r²SCAN gives Ta2Nb6W (P-1) an elastic constant (C45) of 8.5 GPa, an elastic constant (C46) of -13.7 GPa and an elastic constant (C56) of 0.0 GPa.

r²SCAN predicts that Y5Al4 (P21/c) has an elastic constant (C44) of 31.4 GPa, an elastic constant (C55) of 30.3 GPa, an elastic constant (C66) of 38.9 GPa, an elastic constant (C15) of -3.9 GPa, an elastic constant (C25) of -6.7 GPa and an elastic constant (C35) of 4.9 GPa.

r²SCAN gives Mg2Te2O7 (Cm) (remark: elastically unstable) an elastic constant (C44) of -2.3 GPa, an elastic constant (C55) of 47.3 GPa, an elastic constant (C66) of 33.0 GPa, an elastic constant (C15) of 2.9 GPa, an elastic constant (C25) of 15.0 GPa and an elastic constant (C35) of -2.2 GPa.

r²SCAN predicts that V3Se2S2 (C2/m) has an elastic constant (C44) of 65.2 GPa, an elastic constant (C55) of 61.7 GPa, an elastic constant (C66) of 59.1 GPa, an elastic constant (C15) of -1.4 GPa, an elastic constant (C25) of 11.3 GPa and an elastic constant (C35) of 17.6 GPa.